DFT (r2SCAN) predicts that Ba2NiSnO6 (Fm-3m, no. 225) has a density of 6.73 g/cm³ and a cohesive energy of 4.86 eV/atom.
r2SCAN+U predicts that NiCr2GeO6 (R3) has a density of 5.68 g/cm³ and an energy above competing phases of 25 meV/atom.
r2SCAN+D3 gives 4H diamond (C) (P63/mmc, no. 194) a density of 3.55 g/cm³ and an energy above competing phases of 107 meV/atom. Experiment gives C (pyrolytic carbon) a density of 2.21 g/cm³.
DFT (r2SCAN) gives Ti7Ag4 (I4/mmm, no. 139) a density of 6.77 g/cm³, an energy above competing phases of 14 meV/atom, a cohesive energy of 4.06 eV/atom and a states at Fermi level of 0.71 per eV per atom.
r2SCAN+U gives K2Na2Lu3FeO8 (C2/m, no. 12) a density of 6.36 g/cm³ and an energy above competing phases of 59 meV/atom.
r2SCAN+U gives LiMoF4 (Pbcn) a density of 4.32 g/cm³ and an energy above competing phases of -10 meV/atom.
DFT (r2SCAN) gives MgZnSeS (P3m1, no. 156) a density of 3.66 g/cm³, an energy above competing phases of 24 meV/atom and a cohesive energy of 3.41 eV/atom.
r2SCAN+rVV10 predicts that He2MoS2 (P3m1) has a density of 2.79 g/cm³, an energy above competing phases of 33 meV/atom and a cohesive energy of 2.99 eV/atom.
DFT (r2SCAN) gives PdPtSi (Pnma, no. 62) a density of 12.57 g/cm³, an energy above competing phases of -22 meV/atom, a cohesive energy of 5.56 eV/atom and a states at Fermi level of 0.18 per eV per atom.
r2SCAN+U+rVV10 gives VOF2 (Ima2, no. 46) a density of 3.41 g/cm³. When VOF2 (phase not stated) is measured, the density is 3.396 g/cm³ (293 K, pycnometry).
DFT (r2SCAN) gives Gd3Rh2In4 (P-62m, no. 189) a density of 9.12 g/cm³, an energy above competing phases of 63 meV/atom, a cohesive energy of 4.27 eV/atom and a states at Fermi level of 0.59 per eV per atom.
r2SCAN+rVV10 predicts that Ba2ScVO6 (Cmc21, no. 36) has a density of 4.68 g/cm³, an energy above competing phases of 115 meV/atom and a cohesive energy of 6.32 eV/atom.
DFT (r2SCAN) predicts that VFe3 (P4/mmm, no. 123) has a density of 7.50 g/cm³, an energy above competing phases of 11 meV/atom, a cohesive energy of 4.76 eV/atom and a states at Fermi level of 0.43 per eV per atom.
r2SCAN+U gives RbAgNiF6 (F-43m, no. 216) a density of 4.54 g/cm³ and an energy above competing phases of 64 meV/atom.
DFT (r2SCAN) gives Mn2GeO4 (Fd-3m, no. 227) a density of 5.28 g/cm³ and a cohesive energy of 5.00 eV/atom. Measurements on Mn2GeO4 (δ, Sr2PbO4 type, Pbam) find a density of 5.68 g/cm³ (X-ray density).
DFT (r2SCAN) predicts that CsLi2F3 (Cmc21) has a density of 3.94 g/cm³, an energy above competing phases of 30 meV/atom and a cohesive energy of 4.12 eV/atom.